wurtzite indium(III) antimonide (10-10) [P63mc], thickness t = 4.0 Å
functional: LAK
calculated smallest direct gap: 1.600 eV
measured: bulk InSb (F-43m): band gap = 0.17 eV (298 K)

4Hb-tantalum diselenide, 2D slab, number of layers: 3
functional: DFT (LDA)
density of states within about 0.2 eV of the Fermi level: 0.587 states/eV per atom

NbMo [Cmmm]
functional: DFT-PBE
density of states within about 0.4 eV of the Fermi level: 0.696 states/eV per atom

ordered Si0.5Ge0.5 [Cm], neutral germanium-site vacancy (site 5 of 6), supercell size: 36 atoms
functional: DFT-PBEsol
remark: doubtful
net spin moment of the cell: 0.206 μB
largest spin moment on one atom: 0.035 μB